Calculated properties

Formula, Case, Method, Remark, Average bond length for the stretching mode [Å]
OH-terminated α-cristobalite SiO2(101) with 4.9 single Si-OH groups per nm², "band of the symmetric C-H stretch of CH3 bonded to C (one mode per cell) at the reacting site after the step O-MoCl4* + AlEt3 → O-MoEtCl3* + AlEt2Cl (earlier: MoCl5 binds at O-H and loses Cl as HCl), 1.6 nm² cell", PBEsol, another conformer than in r2SCAN+rVV10; the product may have lower forms, 1.104
"OH/NH-terminated β-Si3N4(0001) (6.0 OH nm⁻², 6.0 NH nm⁻²)", "band of the Si-O stretch of O bonded to Hf and Si (one mode per cell) at the reacting site after the step O-H* + Hf(NMe2)4 → O-Hf(NMe2)3* + HNMe2, 1.5 nm² cell", PBEsol, the product may have lower forms, 1.624